First-principles data

- hafnon (HfSiO4), V_Si defect, in its lowest form at each charge: HSEsol (remark: the same atoms are lower as another defect; the supercell may bias an open shell's anisotropy; not checked against measurements) formation energy sensitivity to equibiaxial tensile strain in the (001) plane for the defect with charge 0, ∂E_form/∂ε -89 meV/%, lowest slope of formation energy vs. tensile strain among defect orientations, uniaxial stress along [100], charge 0 -53 meV/%, maximum ∂E_form/∂ε over orientations, uniaxial tension along [100] with lateral relaxation, charge state 0 -32 meV/%
- Mo5Si3 (I4/mcm), (101) surface plane, outer planes as cut: Mo/MoSi/Mo/Si at depths of 0.0/0.1/0.2/0.5 Å, axes: 9.7 × 9.7 × 4.9 Å: r²SCAN+rVV10//rev-vdW-DF2 (remark: not checked against measurements) workfunction 4.19 eV
- free pair of neutral phosphorus and cobalt atoms, lowest electronic state found, relative to the separate atoms: scalar-relativistic CCSD(T) (remark: not checked against measurements) interaction energy ΔE_int at 0.2 Å 7737.7 eV, interaction energy ΔE_int at 0.25 Å 4904.0 eV, interaction energy ΔE_int at 0.3 Å 3200.2 eV, interaction energy ΔE_int at 0.35 Å 2172.4 eV, interaction energy ΔE_int at 0.4 Å 1514.9 eV, interaction energy ΔE_int at 0.45 Å 1085.2 eV
- Ti substituting for an inner S atom in freestanding single-layer TiS3: HSE06 stable charge state at midgap Fermi level 1 e, highest accessible stable charge state q 1 e, smallest stable q (signed) 0.00 e